DFT results

- single Sn atom on suspended single-layer 1T-TiS2 with one V_S in the top face, transition state for permeation through the layer: r2SCAN+rVV10 out-of-plane position relative to the sheet centre plane -1.78 Å, Q_B(Sn) 1.15 e, Sn magnetic moment (Hirshfeld) 0.34 Bohr magnetons, total magnetization 2.01 Bohr magnetons, shortest tin–sulfur distance 2.37 Å, sheet distortion energy (E_dist) 4.56 eV
- gas-phase dissociative electron attachment e⁻ + GaMe2(acac) → GaMe2 + acac⁻, acac: acetylacetonato: r2SCAN-D4//ωB97X-D3(BJ) (remark: not checked against measurements) E_th (thermochemical, 0 K) 1.90 eV
- CHOH adsorbed on Ru(0001): rev-vdW-DF2 (remark: this method missed its lab check; some starts fell apart, so it may be short-lived) formation energy (gas-phase references: CH4, H2O, H2) 1.15 eV
- Co substituting for Si at the coincidence interface of Si-terminated CoSi2(111) with N-terminated WC-type TaN(0001), substituting for Si 2.6 Å from the interface plane, one antisite atom per 0.86 nm², matched at 7:12 surface cells, rotated by 10.9°, TaN strained by -2.2% and -2.2%: DFT (r2SCAN) (remark: not checked against measurements; an idealized interface, with no sites tried inside the TaN; a lower structure may exist; the clean interface may be only metastable; the antisite atom relaxes over 1 Å off that site) segregation energy relative to a substitutional site in bulk CoSi2 (negative = favorable segregation) -0.11 eV
- gaseous GaC6H13O3 in the saturated vapor over solid Ga2(C4H7O3)2(Me)4 (C4H7O3 has SMILES COC(=O)C(C)[O-]), molecular crystal, space group P21/c, 2 formula units per primitive cell: rev-vdW-DF2 (remark: this method missed its lab check on differences between like compounds; melting and decomposition are ignored; this method overstates metal-organics' vapor pressures, on average over tenfold; this functional's sublimation energies depend on the pseudopotentials) equilibrium mole fraction at the temperature corresponding to a vapor pressure of 1 mmHg 0.25
- Cu substituting for Al at the (211) twin boundary in θ-CuAl2, substituting on the most open Al site, one antisite atom per 0.74 nm²: DFT (r2SCAN) (remark: not checked against measurements) segregation energy relative to a substitutional site in bulk CuAl2 (negative = favorable segregation) -0.19 eV
- Zr-doped wurtzite AlN with Zr on 6.25% of cation sites and charge-compensating vacancies on 2.08% of cation sites, (0001) film, in-plane biaxial strain +2%, a single quasi-random Al44Zr3N48 configuration: DFT (r2SCAN) (remark: not checked against measurements) unit-cell edge length a 3.216 Å, c lattice parameter 4.893 Å
- gas-phase silylation reaction TaF5 + SiH2Cl2 → Ta(SiHCl2)F4 + HF: CCSD(T)//ωB97X-D3(BJ) (remark: not checked against measurements) H(products) − H(reactants) at 298 K 179.7 kJ mol⁻¹